In₄GaAs₃Sb₂ (space group Cm) | DFT (PBEsol) | V/N: 29.4 Å3/atom
YSmCuO4 (space group I4mm) | MACE-MPA-0 (machine-learned potential) | formation energy from the elements: -2.79 eV/atom
wurtzite boron phosphide (space group P6₃mc) | DFT-LDA | formation energy from the elements: -0.47 eV/atom; vs expt.: BP (cubic, F-43m): formation enthalpy -27.6 kcal/mol (298 K)
GaAl₃O₆ (space group R32) | DFT (PBEsol) | total energy with respect to the R3-ordered phase: 6.582 meV per atom